First-principles data

clean Pd(111) surface, surface Pd atom (bonded to H and 9 Pd, and to 2 B of the adsorbate; 0.1 Å above the adsorbate-free surface's top heavy atom) beside reacted B2H6 (split into B2H5 (on Pd) and H (on Pd)), coverage 0.95 per nm² by r²SCAN ΔSCF on r²SCAN+rVV10 geometries (remark: its lab check passed, but had no case like this; other products may be lower) => Pd 3d5/2 BE (vs. E<sub>F</sub>, one-point calibration to experiment) 336.19 eV, XPS chemical shift of Pd 3d5/2 from the substrate component 1.11 eV, initial-state contribution to the Pd 3d5/2 core-level shift relative to the substrate peak 0.66 eV, final-state (screening) contribution to the Pd 3d5/2 binding energy shift from the substrate line 0.45 eV